According to HSE06, platinum at the zirconium position (Pt(Zr)) in monoclinic zirconium oxide (charge -1, spin 1/2, about C1 symmetry, nucleus: Pt with 6 O at 1.98 to 2.29 Å, part of the defect and with the most spin) (remark: transition-metal guests' couplings missed their lab check; this charge is never the stable one; much of the isotropic part may be the PAW potential's error; the orbital term is left out, and may be large) has a principal ¹⁹⁵Pt hyperfine value (smallest in size) of 43.9 MHz, a principal ¹⁹⁵Pt hyperfine value (middle in size) of 126 MHz, a principal ¹⁹⁵Pt hyperfine value (largest in size) of 825 MHz and a core-polarization part of the isotropic ¹⁹⁵Pt hyperfine coupling of -1341 MHz.